Computed values

Q: What does MACE-MPA-0 (machine-learned potential) give for Bi2Sb2Se3Te3 (C2/m)?
A: The average volume per atom is 33 A^3/atom.